crystal  space group  system  functional  remark  calculated width of the largest electronic gap close to EF [eV]  calculated occupied-unoccupied gap [eV]  lab value
Mg2FeTaO6  R3  -  SOGGA  not the ground state  0.801  0.801  -
Pb4Sn3Se2Te5  Cm, monoclinic  antimony on the lead site (site 4 of 4), site fraction 1/12  r²SCAN  -  0.363  0.000  -
MgZnIn4O8  R3m, rhombohedral  neutral oxygen vacancy (next to 3 In and 1 Zn), 28-atom supercell  HSE06  -  0.957  0.957  -
Sr3Al2O6  I4/mmm, tetragonal  -  HSEsol  -  3.578  3.578  Sr3Al2O6 (Pa-3): band gap 6.3 eV
In6GaAs5Sb2  Cm  -  PBEsol0+SOC  -  0.967  0.967  -
Sn2Si4C5Ge  P2, monoclinic  neutral carbon vacancy (site 1 of 3), 24-atom supercell  HSE06  -  0.867  0.867  -
SrGeV2O8  P-3, trigonal  neutral germanium antisite on the vanadium site, 36-atom supercell  r²SCAN  -  3.423  0.000  -
In2Ga2S3Te  Pm, monoclinic  magnesium on the indium site (6-fold site), site fraction 1/8  r2SCAN+rVV10  -  0.957  0.000  -